First-principles data

Calculations on Ru on Al's site in Al8SbAs7 [F-43m] (an ordered alloy, on the 16e site with 3 As + 1 Sb neighbours at a mean 2.49 Å) with HSE yield a highest stable defect charge state of 1 e and a lowest stable charge state of -1 e.
Calculations on gaseous BBr3(NHMe2) (name: tribromo(dimethylamine)boron) with binary-encounter-Bethe (BEB) theory on G0W0 levels//ωB97X-D3(BJ) (remark: not checked against measurements) yield a total electron-impact ionization cross section Q$_{ion}$(70 eV) of 23.7 Å², a total electron-impact ionization cross section Q$_{ion}$(100 eV) of 22.4 Å², a total electron-impact ionization cross section Q$_{ion}$(200 eV) of 17.0 Å², a total electron-impact ionization cross section Q$_{ion}$(500 eV) of 9.63 Å² and a total electron-impact ionization cross section Q$_{ion}$(1000 eV) of 5.76 Å².
With r²SCAN + T-matrix and Boltzmann transport, we obtain for niobium at the gallium position in zinc-blende GaAs (net charge +1, 1 unpaired e⁻, 1E20 defects/cc, free-carrier scattering omitted) (remark: this method missed its lab check on dopants that give free carriers; the defect's scattering is probably a little low; leaves out scattering by the defect's spin or reorientation; sensitive to a small gap between the defect's levels) a lattice thermal conductivity κ$_L$ at 200 K of 32.5 W/(m·K), a lattice thermal conductivity κ$_L$ at 400 K of 18.8 W/(m·K) and a lattice thermal conductivity κ$_L$ at 600 K of 13.3 W/(m·K).
Calculations on B-O bond cleavage in B(OH)$_2$-OSi(OH)$_3$ (a borosilicate glass cluster model) by F⁻ in aqueous solution (associative pathway, 2 additional explicit waters, etchant concentration 1 mol/L) with ωB97M-V/C-PCM//B3LYP-D4 (remark: this method missed its lab check; the change with temperature is unreliable) yield a log10 of the Eyring rate constant per bond (s⁻¹) at 80 °C and 1 M etchant of 1.4.
With r²SCAN, we obtain for a Ga atom (bonded to 4 O and 1 H; to 4 O without the defect; 1.76 Å from the defect) at an O vacancy with one H 3.7 Å away (charge -1; as H on metal; the missing O was bonded to 1 In, 1 Ga and 2 Zn; the metals nearest to the vacant site are Zn at 1.6 Å, In at 2.0 Å, In at 2.2 Å, Zn at 2.3 Å and Ga at 3.0 Å) in non-crystalline In–Ga–Zn oxide with [In]:[Ga]:[Zn] = 4:2:3 (remark: such values missed their lab check; a learned potential made the glass; it may ionize in a larger cell; metals trap two of the electrons, and in HSE06 such forms are almost never as stable as charge +1) a C_Q(⁷¹Ga) of 9.7 MHz and an electric-field-gradient (EFG) asymmetry η of 0.44.
With GGA-PBEsol, we obtain for the band of the antisymmetric Mo-F stretch of F bonded to Mo (3 modes per cell) at the reacting site before the step O-MoF5* + H2O → O-MoF4(OH)* + HF (earlier: MoF6 binds at O-H and loses F as HF) on hydroxylated (0001) surface of α-Al$_2$O$_3$ at a bridging OH coverage of 15.3 nm⁻² (slab model with a cell area of 1.4 nm²) a mean bond distance of the stretching bonds of 1.886 angstrom.
With r²SCAN, we obtain for a Si dangling bond (backed by two Si and one O) with added Br near the interface of SiO2 on Si0.75Ge0.25(001) strained to Si (0.8 Å deep in Si$_{0.75}$Ge$_{0.25}$, measured from interface 2) (remark: one site in one model; shallow levels aren't counted; a lower structure may be missing) a stable charge state q for E$_F$ anywhere in the Si$_{0.75}$Ge$_{0.25}$ band gap of 0.00 e.
Calculations on Al$_3$Sc (L12, Cu3Au structure type), Σ5 (310)[001] symmetric tilt GB, Ni on Sc site (optimal segregation site, A = 1.06 nm² per solute atom) with r²SCAN yield a solute-to-nearest-Al distance for the Ni solute of 2.30 angstrom, a solute-to-nearest-Sc distance for the Ni solute of 2.63 angstrom, a Bader charge on the Ni solute atom of -4.06 e and a Voronoi volume V$_V$ of solute Ni of 12.2 Å^3.
With rev-vdW-DF2, we obtain for MoP(PF$_3$)$_4$* on the Mo/N-terminated β-Mo$_2$N(001) surface (remark: a pose with a barely broken bond is lower; some starts fell apart, so it may be short-lived) a d(Mo_ads–N_surf), shortest of 2.36 angstrom, a minimum Mo(ads)-Mo(surf) bond distance of 2.95 angstrom, a d(F_ads–Mo_surf), shortest of 2.40 angstrom, a d(P_ads–Mo_surf), shortest of 2.49 angstrom, a longest Mo–P bond in the adsorbed species of 2.72 angstrom and a longest F–P bond in the adsorbed species of 1.67 angstrom.
Calculations on a Zn atom (bonded to 5 O at 1.95 to 2.46 Å) in non-crystalline In–Ga–Zn oxide with [In]:[Ga]:[Zn] = 2:1:2 (melt-quench model no. 7, without defects) with r²SCAN (remark: such values missed their lab check; a learned potential made the glass) yield a ⁶⁷Zn NQCC (C_Q) of 22.3 MHz and an electric-field-gradient (EFG) asymmetry η of 0.28.
With r²SCAN, we obtain for nitrogen at the oxygen position neighboring magnesium at the indium position in cubic In$_2$O$_3$ (charge +1, C1 symmetry, local vibrational mode: the highest of 2, mainly a stretch of O-N) a mode kinetic energy fraction on the defect N of 0.56, a fractional contribution to the kinetic energy of the mode from one oxygen atom located 1.38 Å from the defect nitrogen of 0.44 and a vibration angle of the defect's N atom from a ⟨110⟩ direction of 8 degrees.
Calculations on the reaction Sr(NH2)* + F* + NH3(g) → Sr(NH2)2* + HF(g) at a top Sr atom (originally bonded to 7 F) on SrF$_2$ (111) surface (in-plane supercell area: 1.29 nm2) with r²SCAN+rVV10 (remark: not checked against measurements) yield a reaction energy of ligand uptake of 2.02 eV.
With PBEsol ΔSCF on r²SCAN geometries, we obtain for a Mo atom (bonded to 1 O at 2.10 Å, 1 C at 2.28 Å and 8 Mo at 2.61 to 3.26 Å; bonded to the added C; in the electrode's outer plane) at C on O's site (0.9 Å outside the electrode's outer plane) in a stack of amorphous Al$_2$O$_3$ film with Mo(110) top and bottom electrodes and 6.2 × 10¹⁴ cm⁻² of extra oxygen (remark: atoms' shifts narrowly missed their lab check; one small model of the interface; the stack has a lower, rebuilt form; includes a wider rearrangement of the stack; atoms move off their sites) a Mo 3d chemical shift relative to the same atom in the absence of the defect of -0.39 eV, a Mo 3d initial-state shift referenced to the same atom without the defect of -0.39 eV and a final-state term of ΔE$_B$(Mo 3d) relative to the same atom in the defect-free model of 0.00 eV.
With GGA-PBEsol, we obtain for the band of the skeletal bend at N bonded to two C, Ru and Ti (2 modes per cell) at the reacting site after the step Ti(NMe2)4 → Ti(NMe2)3* + NMe2* on bare Ru(0001) (1.0 nm² cell) (remark: such values missed their lab check in r2SCAN+rVV10; the product may have lower forms) an intensity-weighted average harmonic wavenumber of 450 cm^-1.
Calculations on an O atom (bonded to 2 Ga and 1 Zn; 3.69 Å from the defect) at an O vacancy (charge +2; the missing O was bonded to 2 Ga and 1 Zn; nearest metals Zn at 1.5 Å, Ga at 2.1 Å, Ga at 2.9 Å, Zn at 3.1 Å and Ga at 3.3 Å) in amorphous Ga-Zn oxide (Ga:Zn = 1:1) with r²SCAN (remark: not checked against measurements; a learned potential made the glass; includes a lasting rearrangement of the glass; without the cell's charged background, about 0.2 eV higher per unit of positive charge; with the core hole its sign may differ) yield an O 1s BE shift (initial state only) vs. mean O BE of the defect-free film of -0.08 eV and an initial-state O 1s core-level binding energy shift relative to the same atom in the defect-free structure of -0.32 eV.
With r²SCAN, we obtain for an H atom (of a hydroxyl; nearest O at 0.990 and 1.70 Å; its O has Zn at 2.13 Å (which has 4 O), In at 2.24 Å (6 O), In at 2.40 Å (5 O)) at interstitial H (charge +1; as a hydroxyl; nearest metals Zn at 2.2 Å, In at 2.6 Å, In at 2.7 Å, In at 2.7 Å and In at 2.9 Å) in a-InZnO (In:Zn = 1:1) (remark: such values missed their lab check, which had only other elements; a learned potential made the glass) a ²H C_Q of 0.217 MHz and an electric-field-gradient (EFG) asymmetry η of 0.06.